Computed values

## a-InGaZnO (In:Ga:Zn = 2:1:1), O atom (neighbours In at 2.03 Å (which has 6 O), In at 2.06 Å (5 O), In at 2.16 Å (6 O)), defect-free, quenched sample 4, 1 eV broadening, energy scale calibrated to ZnO's measured peak
LAK with a full core hole on r2SCAN geometries results
remark: not checked against measurements; a learned potential made the glass
O K-edge absorption intensity at the top of peak 1 of 3 (as a cross section): 0.79 Mb
O K-edge XAS intensity at the top of peak 2 of 3 (as a cross section): 0.72 Mb
O K-edge XAS peak height (absolute cross section, 3rd of 3 peaks): 0.66 Mb

## fluorinated anatase TiO2(001), with 4.7 terminal F per nm², etch step HF(g) → F (on 1 Ti) + H (on 1 O) (HF splitting its H-F bond, starting over Ti and O), 1.28 nm² cell
r2SCAN+rVV10 results
remark: not checked against measurements
E_ads of the reactant prior to reaction (more negative = stronger binding): -0.36 eV
reaction energy ΔE_r from the isolated reactants to the product: -0.92 eV

## the gas-phase dissociative electron attachment e⁻ + HfF2(NMe2) → HfF(NMe2)⁻ + F
r2SCAN-D4//ωB97X-D3(BJ) results
remark: not checked against measurements
thermochemical threshold at 0 K: 6.59 eV

## isolated neutral Sc–Sc diatomic system, lowest electronic state found, relative to the separate atoms
scalar-relativistic ωB97M-V results
remark: not checked against measurements
interaction energy ΔE_int at 1.8 Å: 1.932 eV
interaction energy ΔE_int at 2 Å: 0.733 eV
interaction energy ΔE_int at 2.2 Å: 0.527 eV